Calculated properties

| compound | symmetry | system | functional | result |
|---|---|---|---|---|
| Ca2HfSnN4 | R-3m | - | HSE06 with spin-orbit coupling where it matters, at 300 K | n-type DOS effective mass md* at the HSE06 level 1.27 m0 |
| Ag2MgSiO4 | I-4, tetragonal | - | HSE06 | n-type DOS effective mass md* at the HSE06 level 0.40 m0; HSE06 Fermi surface complexity factor for electrons 1; effective mass m* of electrons along the axis of smallest mass from the HSE06 hybrid functional 0.39 m0; largest principal electron effective mass (HSE06) 0.44 m0; assured electron complexity factor (HSE06) 1; assured HSE06 electron DOS effective mass 0.40 m0 |
| ZnMoN2 | P63mc, hexagonal | - | HSE06 with spin-orbit coupling where it matters, at 300 K | n-type DOS effective mass md* at the HSE06 level 1.58 m0 |
| ZnGa2GeN4 | I-42m, tetragonal | - | HSE06 with spin-orbit coupling where it matters, at 300 K | n-type DOS effective mass md* at the HSE06 level 0.20 m0 |
| ε-Zn(OH)2 | - | - | HSE06 | n-type DOS effective mass md* at the HSE06 level 0.45 m0; HSE06 Fermi surface complexity factor for electrons 1; effective mass m* of electrons along the axis of smallest mass from the HSE06 hybrid functional 0.44 m0; largest principal electron effective mass (HSE06) 0.46 m0; minimum same-k energy spacing from the lowest conduction band to the next near the conduction band minimum in HSE06 2.39 eV; assured electron complexity factor (HSE06) 1 |
| PtSiS | P213, cubic | - | HSE06 with spin-orbit coupling where it matters, at 300 K | n-type DOS effective mass md* at the HSE06 level 6.22 m0 |
| ScSb3Te6 | R-3m, rhombohedral | - | HSE06 with spin-orbit coupling where it matters, at 300 K | n-type DOS effective mass md* at the HSE06 level 0.86 m0 |
| CaICl | C2/m, monoclinic | - | HSE06 with spin-orbit coupling where it matters, at 300 K | n-type DOS effective mass md* at the HSE06 level 1.53 m0 |
| BaMgCdAs2 | Cmme | carriers: both | HSE06 with spin-orbit coupling where it matters, at 300 K | n-type DOS effective mass md* at the HSE06 level 0.44 m0; hole density-of-states effective mass (HSE06) 0.47 m0 |
| Sb2SeS2 | Pnma | carriers: electrons | HSE06 with spin-orbit coupling where it matters, at 300 K | n-type DOS effective mass md* at the HSE06 level 1.51 m0 |
| AlGeS | R-3m, rhombohedral | - | HSE06 with spin-orbit coupling where it matters, at 300 K | n-type DOS effective mass md* at the HSE06 level 1.89 m0 |
| Bi4Ti3O12 | I-43d, cubic | carriers: electrons | HSE06 with spin-orbit coupling where it matters, at 300 K | n-type DOS effective mass md* at the HSE06 level 4.47 m0 |
| Ge2SeS | P21/m, monoclinic | - | HSE06 with spin-orbit coupling where it matters, at 300 K | n-type DOS effective mass md* at the HSE06 level 0.72 m0 |
| K2NbSbO6 | Fm-3m, cubic | carriers: electrons | HSE06 with spin-orbit coupling where it matters, at 300 K | n-type DOS effective mass md* at the HSE06 level 0.71 m0 |
| ZnAlAsSe | R3m, rhombohedral | - | HSE06 with spin-orbit coupling where it matters, at 300 K | n-type DOS effective mass md* at the HSE06 level 0.15 m0 |